Computed values

According to r2SCAN+rVV10, Mn5 supported on trimethylsilylated α-cristobalite SiO$_2$(101) with OSiMe3 and OH surface densities of 2.4 and 2.4 nm⁻², respectively (remark: this method missed its lab check; reactions weren't searched for, so a lower one may exist) has an energy of a form that breaks surface bonds, relative to the lowest intact form of -1.85 eV.
According to r2SCAN+rVV10, a 3-atom Re cluster on bare C54-TiSi2(001) (remark: the thin slab distorts; the surface is metastable, as it has a lower form; this method missed its lab check; reactions weren't searched for, so a lower one may exist) has an energy of a form that breaks surface bonds, relative to the lowest intact form of -3.26 eV.
At the r2SCAN+rVV10 level, a 4-atom Nb cluster on bare TiC(100) (remark: this method missed its lab check; reactions weren't searched for, so a lower one may exist) shows an energy of a form that breaks surface bonds, relative to the lowest intact form of 2.31 eV.
According to r2SCAN+rVV10, Re_4 on single-layer WS$_2$ (remark: this method missed its lab check; reactions weren't searched for, so a lower one may exist) has an energy of a form that breaks surface bonds, relative to the lowest intact form of -0.63 eV.
According to r2SCAN+rVV10, a supported 4-atom Ru cluster on hydroxylated m-HfO$_2$($\bar{1}$11) bearing 2.3 terminal and 2.3 bridging OH groups per square nanometre (remark: this method missed its lab check; reactions weren't searched for, so a lower one may exist) has an energy of a form that breaks surface bonds, relative to the lowest intact form of -0.73 eV.
According to r2SCAN+rVV10, Cu_4/InP(110) (clean surface) (remark: this method missed its lab check; reactions weren't searched for, so a lower one may exist) has an energy of a form that breaks surface bonds, relative to the lowest intact form of -1.76 eV.
According to r2SCAN+rVV10, a 3-atom W cluster on bare rutile TiO2(110) (remark: depends on the slab's thickness; this method missed its lab check; reactions weren't searched for, so a lower one may exist) has an energy of a form that breaks surface bonds, relative to the lowest intact form of -0.65 eV.
According to r2SCAN+rVV10, Mg_6 on Ru(0001)-(2×2)-O (0.25 ML, hcp sites) (remark: the slab's magnetism may be an artefact; this method missed its lab check; reactions weren't searched for, so a lower one may exist) has an energy of a form that breaks surface bonds, relative to the lowest intact form of -5.37 eV.
According to r2SCAN+rVV10, Mn_5 cluster adsorbed on Al(111) (remark: this method missed its lab check; reactions weren't searched for, so a lower one may exist) has an energy of a form that breaks surface bonds, relative to the lowest intact form of -0.08 eV.